With harmonic transition-state theory on r2SCAN+rVV10//rev-vdW-DF2, we obtain for the reaction Ru(CH3C(CH2)CHC(CH2)CH2)(dmpd)* → Ru(dmpd)* + CH3C(CH2)CHC(CH2)CH2* on Ru(10-15) (dmpd: 2,4-dimethylpentadienyl) (remark: the same calculation in rev-vdW-DF2 missed its lab check on barriers; only an estimate, as no saddle converged) a log10(k$_{1}$/s⁻¹), forward step, T = 200 °C of 5.8, a log10(k$_{1}$/s⁻¹), forward step, T = 300 °C of 7.2, a log10(k$_{1}$/s⁻¹), forward step, T = 400 °C of 8.1 and a 300 °C reverse rate constant per site at unit coverages, log10(k/s⁻¹) of -1.4.